DFT results

Q: What does PBEsol give for VHfTaC₃ (space group Imm2, orthorhombic)?
A: The electronic density of states near the Fermi level (within about 0.2 eV) is 0.384 states/eV per atom, the shear modulus (VRH average) is 209.2 GPa, the VRH-averaged elastic modulus E is 508.0 GPa, the free-carrier plasma energy averaged over all directions is 5.080 eV, the bulk resistivity × MFP, directional mean is 10.57 10⁻¹⁶ Ω m² and the isotropic Poisson ratio (VRH) is 0.214.